compound, space group, system, theory, remark, isotropic ⁶⁷Zn hyperfine coupling a [MHz], axial ⁶⁷Zn hyperfine coupling b (A∥ = a + 2b) [MHz]
wurtzite ZnO, -, "interstitial oxygen (O_i), charge +1, spin 1/2, about C1 symmetry, nucleus: Zn with 4 O at 1.91 to 2.07 Å, 2.07 Å from the atom with the most spin", HSE, the isotropic part lacks core polarization, -8.83, 2.25
ZnGaInO4, "P2/m, No. 10", "tin-zinc pair (Sn_In–Zn_Ga), Ga and Zn ordered in rows, charge +1, spin 1/2, on the In site with 6 O at a mean 2.19 Å, about Cs symmetry, nucleus: Zn with 5 O at 1.96 to 2.19 Å, 2.07 Å from the atom with the most spin, mean of 2 alike", DD-PBE0 on HSE06 geometries, the isotropic part lacks core polarization, -11.3, -0.58